* TiTaMo2 intermetallic [P4/mmm], neutral Mo on the Ta site, 32-atom simulation cell, with respect to the elemental phases: r2SCAN+SOC formation energy E_f -0.04 eV
* platinum zinc silicide (Pt7ZnSi2) [I4/mmm]: r2SCAN+SOC density of states N(E) averaged over approximately EF ± 0.4 eV 0.401 states/eV per atom
* L12 FeNi3, Cd-on-Ni substitution, 1/24 substitution: PBEsol+SOC density of states N(E) averaged over approximately EF ± 0.4 eV 0.934 states/eV per atom, maximum local spin moment 2.832 μ_B, largest orbital moment magnitude on any atom 0.060 μ_B
* RbCsBr2F2 [I4mm]: PET-MAD-S 1.6 (machine-learned potential) volume 29.0 Å3/atom
* AlGa4P3As2(11-20) [R3m], film thickness 5.9 Å: HISS+SOC ionization potential 6.01 eV
* Ag5Cu3 [P4mm], Fe substituting for Cu (site 1 of 3), 1 in 12: PET-OMat-S (machine-learned potential) substitutional energy 0.82 eV
* Sc6BSe5 [C2/m], Br substituting for Se (site 3 of 3), 1 in 15: LDA (remark: doubtful: it includes the strain energy of another functional's geometry) substitutional energy 0.75 eV
* Mn8Co intermetallic [I4/mmm]: GGA-PBEsol (remark: not the ground state; doubtful) density of states N(E) averaged over approximately EF ± 0.2 eV 1.570 states/eV per atom, VRH shear modulus G 139.9 GPa, VRH Young's modulus 364.7 GPa, elastic stiffness coefficient c11 530.2 GPa, elastic stiffness coefficient c12 146.6 GPa, elastic stiffness coefficient c13 253.1 GPa
* Sc3Pd12In intermetallic [P4/mmm], Zn-on-Pd substitution (site 4 of 5), 4.17% Zn doping: r²SCAN density of states N(E) averaged over approximately EF ± 0.4 eV 0.483 states/eV per atom
* CSn2Pb [Pmn21]: r²SCAN density of states N(E) averaged over approximately EF ± 0.4 eV 0.382 states/eV per atom
* Ga2SrB2O7 [Cmcm], N-on-O substitution (site 4 of 4), 3.57% N doping: HSE12 theoretical maximum gap around the Fermi energy 3.148 eV, theoretical gap between the highest occupied and lowest unoccupied levels 3.148 eV, total spin moment per cell 1 μ_B, maximum local spin moment 0.496 μ_B
* Fe3PtNi2 intermetallic, (110) film, ~7 Å thick, indexed on the ordered crystal's axes, outermost Fe replaced by Mn: HISS (remark: doubtful) work function φ 4.35 eV
* magnesium bismuth nitride (Mg4Bi2N) [I4/mmm], (100) face, film thickness 10.9 Å: r²SCAN work function φ 4.20 eV
* Nb2Pt2S6TeSe [Cm]: r2SCAN+D3(BJ) ΔHf -0.72 eV per atom
* Zn3Cd2S2Te3 [R3m]: HISS theoretical Eg (direct) 1.261 eV
* Ba2MgAg3Sn4 [C222], Al substituting for Sn (site 1 of 3), 1 in 12: r²SCAN density of states N(E) averaged over approximately EF ± 0.4 eV 0.406 states/eV per atom
* indium aluminum arsenide (InAl3As4) [Pmm2], Sn-on-Al substitution (site 2 of 2), 1/12 substitution: r²SCAN unit-cell parameter a 4.136 Å, unit cell dimension b 8.206 Å, lattice parameter c 5.807 Å, ⟨d⟩ from the doped site to its 4 NNs 2.673 Å, volume change per atom 2.075 %
* strontium calcium mercury phosphide (SrCaHgP2) [Cmc21]: GGA-PBEsol min. optical phonon freq. at Γ (imag. as negative) 55.35 cm⁻¹
* TiNbMo4Ru2 intermetallic [R-3m], (11-20) face, film thickness 8.8 Å: HSE theoretical bandgap energy 0.00 eV
* GaIn4NAs4(100) [I-4], film thickness 4.5 Å: GGA-PBEsol E_vac − E_CBM 4.58 eV
* RuMn2C6N6 [P-31m], neutral vacancy on the N sublattice, 30 atoms per supercell: r²SCAN (remark: doubtful) total spin moment per cell 3 μ_B, maximum local spin moment 4.399 μ_B
* CsY2Br7 [Cmmm]: mBEEF volume 37.2 Å3/atom
* Pt5Pd2Zn intermetallic [Pbam], Ag-on-Pd substitution, 1/8 substitution: MACE-MPA-0 (machine-learned potential) substitutional energy 0.37 eV
* Ga6Al2N5As3 [P1], neutral N vacancy (site 1 of 5), 32-atom cell, from the pure elements: LDA (remark: doubtful: it includes the strain energy of another functional's geometry) formation energy E_f 2.31 eV